crystal  symmetry  case  method  formation energy [eV per atom]  experimental value
La2ZnRhO6  P21/c  -  DFT-r2SCAN  -2.5  -
FeNi4Zn3  P4/mmm  -  DFT-r2SCAN  -0.2  -
tetragonal Ba3CrO5  I4/mcm  -  DFT-r2SCAN  -2.8  -
tetragonal BaMnRuP2  P4/nmm  -  DFT-r2SCAN  -1.1  -
Zr3N  P6322  -  DFT-r2SCAN  -1.0  -
orthorhombic Ca2CdS3  Fdd2  -  DFT-r2SCAN  -1.7  -
orthorhombic Y5Ge2Sb2  Cmce  no spin  DFT-r2SCAN  -1.2  -
monoclinic BaVSi3O9  Cc  -  r²SCAN+U  -3.1  -
L21 YAg2In  -  -  r²SCAN+rVV10  -0.4  -
monoclinic OsSbTe  P21/c  -  DFT-r2SCAN  -0.1  -
tetragonal Ti5MnSb2  I4/mcm  -  DFT-r2SCAN  -0.4  -
orthorhombic SrB4O7  Pmn21  -  DFT-r2SCAN  -2.8  formation enthalpy -3332.6 kJ/mol (orthorhombic, 298 K)
tetragonal Sc2AgAl  P4/mmm  -  DFT-r2SCAN  -0.4  -
hexagonal Au2Ga2Sb  P63/mmc  -  DFT-r2SCAN  -0.1  -
orthorhombic Lu2Cu2Ga3  Cmmm  -  DFT-r2SCAN  -0.4  -
1T-RhTe2  P-3m1  -  r²SCAN+rVV10  -0.4  -
Sb(TeO3)Cl  Pnma  -  r²SCAN+D4  -1.2  -
tetragonal Fe3Co  P4/mmm  -  DFT-r2SCAN  -0.1  -
monoclinic Hf3SnO8  P2  -  DFT-r2SCAN  -3.3  -
tetragonal double perovskite Sr2CdWO6  I4/m  -  DFT-r2SCAN  -2.6  -
Ca8Ti7SiO24  I4/m  -  DFT-HSE06  -3.2  -
hexagonal SrAg2Al3  P6/mmm  -  DFT-r2SCAN  -0.3  -
hexagonal Nb3VSe6  P6322  -  r²SCAN+rVV10  -1.1  -
monoclinic Zr8Ge7RuO32  C2  -  DFT-r2SCAN  -2.7  -
orthorhombic ScInSn  Cmcm  -  DFT-r2SCAN  -0.5  -
trigonal LiSrPd2As2  P-3m1  -  DFT-r2SCAN  -0.9  -
monoclinic Re3Ni7  C2/m  -  revTPSS  0.1  -
trigonal ScTaC  P-3m1  -  r²SCAN+rVV10  -0.7  -
monoclinic Ba2Rh2Pb  C2/c  -  DFT-r2SCAN  -0.4  -
Y2Ru  Pnma  -  DFT-r2SCAN  -0.3  -
Zr2AuSb3  P-4m2  -  DFT-r2SCAN  -0.6  -
monoclinic Ba3RhZn3  C2/m  -  DFT-r2SCAN  -0.3  -